Simulation summary

## holmium gold silicide HoAu2Si2 (space group I4/mmm)
PBEsol+SOC results
average DOS within approximately ±0.2 eV of the Fermi level: 0.900 states/eV per atom
largest single-site spin moment (m_max): 3.372 μ_B
highest atom-resolved orbital moment m_L in absolute value: 3.803 μ_B

## La6AlBi intermetallic (space group P4/mmm), In atom occupying an Al lattice site, substitution level 1/4
r²SCAN results
length of lattice vector a: 5.041 angstrom
cell parameter along the c axis: 10.10 angstrom
average distance from the impurity site to the 12 nearest atoms: 3.591 angstrom
change in cell volume per atom: 0.641 %